Simulation summary

Compound	System	Functional	Remark	Result
Mo (110), bare	reaction [C4H10N]* + MoO2Cl2 → Cl* + [C4H10N]MoO2Cl* at a full inhibitor layer of butylamine (bound by BuNH2 → C4H10N* + ½ H2; 5.9 per nm²), less one molecule per cell,, slab cell with a surface area of 1.54 nm²	r2SCAN+rVV10	not checked against measurements; other bonds change too	reaction energy from the separated reactants to the adsorbed products -4.59 eV; reaction energy to the fully separated products, referenced to the separated reactants -0.23 eV
reaction Ni(Me-amd)2(g) → Ni(s) + 2 CH3NCCH2(g) + 2 HCN(g) + 3 H2(g)	Me-amd: N,N'-dimethylacetamidinate	ωB97M-V with measured sublimation enthalpies	this method missed its lab check	298 K reaction enthalpy 5.07 eV
Me-amd/Ru(0001) adlayer system	1.59 nm² cell, Me-amd: N,N'-dimethylacetamidinate	optB88-vdW//rev-vdW-DF2	not checked against measurements	average formation energy ΔE_form per adsorbed species at 0.6 adsorbates/nm², with gaseous CH₄, NH₃ and H₂ as references 2.43 eV; average formation energy ΔE_form per adsorbed species at 1.3 adsorbates/nm², with gaseous CH₄, NH₃ and H₂ as references 2.52 eV; average formation energy ΔE_form per adsorbed species at 1.9 adsorbates/nm², with gaseous CH₄, NH₃ and H₂ as references 2.59 eV; average formation energy ΔE_form per adsorbed species at 2.5 adsorbates/nm², with gaseous CH₄, NH₃ and H₂ as references 2.62 eV; average formation energy ΔE_form per adsorbed species at 3.1 adsorbates/nm², with gaseous CH₄, NH₃ and H₂ as references 2.68 eV; average formation energy ΔE_form per adsorbed species at 3.8 adsorbates/nm², with gaseous CH₄, NH₃ and H₂ as references 2.84 eV
amorphous In-Ga-Zn-O (In:Ga:Zn = 1:1:4)	O atom (bonded to 2 Ga and 1 Zn; 3.14 Å from the defect) at an O vacancy holding two H (charge +2; as one H on metal and a hydroxyl; the missing O was bonded to 1 In and 3 Zn; nearest metals Zn at 1.9 Å, Zn at 2.0 Å, Zn at 2.4 Å, In at 2.6 Å and Ga at 3.1 Å)	r2SCAN meta-GGA	not checked against measurements; a learned potential made the glass; without the cell's charged background, about 0.2 eV higher per unit of positive charge; with the core hole its sign may differ	initial-state O 1s core-level binding energy shift relative to the O average in the defect-free film 0.11 eV; initial-state ΔBE(O 1s) vs. the same atom without the defect -0.05 eV